Simulation summary

Task: estimate the r2SCAN+rVV10 result for C3H10N2O5 [Pna2_1, no. 33].
Answer: m_h* along c 9.4 m₀ and m*_h,a 18 m₀

Q: What does r2SCAN+rVV10 give for C21H15NS [P-1, no. 2]?
A: The hole effective mass m_h* at 17° from the b* axis is 6.7 m₀, the hole mass m_h at 15 degrees from [101] is 18 m₀ and the hole mass m_h at 26 degrees from [10−1] is 46 m₀.

Task: estimate the r2SCAN+rVV10 result for MnC10O2N8H8 [P-1, no. 2].
Answer: hole mass m_h at 6 degrees from [01−1] 5.1 m₀ and hole effective mass along [011] 18 m₀

Task: estimate the DFT (r2SCAN) result for PaVSiO6 [P312].
Answer: m* of holes parallel to the (001) plane 11 m₀ and m_h* along c 16 m₀

Task: estimate the DFT (r2SCAN) result for Sr4MgFe2O6S2 [P-4m2, no. 115].
Answer: m* of holes parallel to the (001) plane 1.3 m₀

Q: What does DFT (r2SCAN) give for Rb2ScF5 [C2/m, no. 12]?
A: The hole eff. mass (11° from c) is 24 m₀ and the effective hole mass parallel to b is 29 m₀.

Task: estimate the r2SCAN+rVV10 result for C9H13N3O3 [P-1, no. 2].
Answer: m_h* (3° from a) 7.5 m₀ and hole effective mass m_h* at 3° from the b* axis 45 m₀

Task: estimate the DFT (r2SCAN) result for LiCu2AsS4 [I-42m, no. 121].
Answer: m* of holes parallel to the (001) plane 0.86 m₀ and m_h* along c 0.95 m₀

Q: What does r2SCAN+rVV10 give for Se2S [P1, no. 1]?
A: The hole mass m_h at 10 degrees from [11−1] is 1.4 m₀, the hole mass m_h at 21 degrees from [1−1−1] is 1.4 m₀ and the hole mass m_h at 19 degrees from [101] is 1.9 m₀.

Q: What does r2SCAN+rVV10 give for BaAgCdCl6 [C2, no. 5]?
A: The effective hole mass parallel to b is 2.4 m₀ and the m_h* (2° from a) is 23 m₀.

Q: What does r2SCAN+rVV10 give for Na4NdHo3Te8 [R-3m, no. 166]?
A: The m* of holes parallel to the (001) plane is 0.37 m₀ and the m_h* along c is 2.3 m₀.

Task: estimate the DFT (r2SCAN) result for KNiPaS4 [P-1, no. 2].
Answer: hole effective mass at 14° from the b axis 1.3 m₀ and m_h* (24° from a) 4.4 m₀

Q: What does r2SCAN+rVV10 give for NaPb2AcS4 [I4/mmm, no. 139]?
A: The m* of holes parallel to the (001) plane is 0.17 m₀ and the m_h* along c is 0.22 m₀.

Q: What does DFT (r2SCAN) give for MnSc3Se6 [R-3, no. 148]?
A: The m* of holes parallel to the (001) plane is 3.3 m₀ and the m_h* along c is 2.9 m₀.

Q: What does r2SCAN+rVV10 give for (NH4)2Cu(PO3F)2·2H2O [C2/m]?
A: The m_h* along c is 8.2 m₀ and the effective hole mass parallel to b is 41 m₀.

Q: What does r2SCAN+rVV10 give for SrTeS3 [Pna2_1, no. 33]?
A: The effective hole mass parallel to b is 0.44 m₀, the m_h* along c is 0.51 m₀ and the m*_h,a is 0.61 m₀.

Q: What does DFT (r2SCAN) give for PdIrF6 [P-31c, no. 163]?
A: The m* of holes parallel to the (001) plane is 9.7 m₀ and the m_h* along c is 7.2 m₀.

Task: estimate the DFT (r2SCAN) result for Ag4BrClF2 [Pmmn, no. 59].
Answer: m*_h,a 0.58 m₀, m_h* along c 4.0 m₀ and effective hole mass parallel to b 11 m₀

Task: estimate the r2SCAN+rVV10 result for RbTbGeBr6 [P312].
Answer: m* of holes parallel to the (001) plane 7.0 m₀ and m_h* along c 9.1 m₀

Q: What does DFT (r2SCAN) give for LiPSe2 [Cc, no. 9]?
A: The effective hole mass parallel to b is 0.64 m₀, the hole eff. mass (8° from c) is 0.84 m₀ and the hole effective mass at 8° from the normal to the bc plane is 1.1 m₀.

Task: estimate the r2SCAN+U result for RbAg2FeF8 [P-1, no. 2].
Answer: hole mass m_h at 3 degrees from [1−10] 1.4 m₀ and hole mass m_h at 6 degrees from [110] 13 m₀

Task: estimate the r2SCAN+rVV10 result for CsCmS4 [P4/nbm, no. 125].
Answer: m* of holes parallel to the (001) plane 0.44 m₀

Q: What does r2SCAN+rVV10 give for Bi5O7F [P-1, no. 2]?
A: The m_h* (3° from a) is 1.0 m₀, the hole effective mass at 6° from the b axis is 4.0 m₀ and the out-of-plane hole effective mass (⊥ ab) is 12 m₀.

Task: estimate the r2SCAN+rVV10 result for CdHfBr6 [P-31c, no. 163].
Answer: m* of holes parallel to the (001) plane 2.9 m₀ and m_h* along c 4.9 m₀